BaGa2H2 (P-3m1), (01-11) surface, ending in H over Ga by r²SCAN → surface energy γ 0.80 J/m²
Pb₂(BO₃)Br (P321, No. 150), Si incorporated on the B sublattice (SiB), in the growth that favours it most by r2SCAN with HSE06 band edges → formation energy with the Fermi level at midgap 1.42 eV
ZrOs (Pm3̄m, No. 221) by r²SCAN → N(EF) with SOC 0.18 per eV per atom, binding energy per atom relative to free atoms (SOC included) 7.30 eV atom⁻¹
Ga2Al2As2O9 (Pbam), Mg on Al's site by HSE06 (remark: further charges may be stable) → E(0/−1) - E_VBM 0.63 eV, E_CBM - E(0/−1) 4.37 eV